Calculated properties

monoclinic KRb2Cs3H6 (C2/m, no. 12)
functional: r2SCAN+rVV10
mean Bader basin volume (Cs): 41.2 Å³
mean Bader basin volume (Rb): 31.7 Å³
mean Bader basin volume (K): 25.1 Å³
mean Bader basin volume (H): 20.3 Å³